Calculated properties

Calculations on the point defect H_O in tetragonal TiPbO₃ (on the 1b site with 1 Ti neighbours at a mean 1.76 Å) with DD-RSH-CAM yield a distance from the H atom to its nearest neighbour, Ti (charge +1) of 1.81 Å, a displacement of the H atom from the lattice site (charge +1) of 0.24 Å, a distance from the H atom to its nearest neighbour, Ti (charge 0) of 1.93 Å and a displacement of the H atom from the lattice site (charge 0) of 0.02 Å. With DD-RSH-CAM, we obtain for the point defect H_O in rhombohedral TiBaO₃ (remark: this charge state isn't settled) a distance from the H atom to its nearest neighbour, Ti (charge +1) of 2.12 Å, a displacement of the H atom from the lattice site (charge +1) of 0.02 Å, a distance from the H atom to its nearest neighbour, Ti (charge 0) of 2.06 Å and a displacement of the H atom from the lattice site (charge 0) of 0.06 Å.